First-principles data

At the DFT (r2SCAN) level, Mg2Li (space group I4/mmm, #139) shows a net moment of 0.00 μB per atom.